Calculations on the (010) surface of Co₂Ni₅ (C2/c, No. 15) with r²SCAN yield an E_surf of 2.31 J/m². With r²SCAN, we obtain for the (111) surface of Cu₁₆HgZn₇Ge₈S₃₂ (P-42m, No. 111) (remark: may be polar) an E_surf of 0.58 J/m². Calculations on the (10-1) surface of double perovskite Ca₂AlNbO₆ with r²SCAN yield an E_surf of 1.52 J/m². With r²SCAN, we obtain for the (111) surface of Nb₆GeSb (Pm-3, No. 200) an E_surf of 2.02 J/m².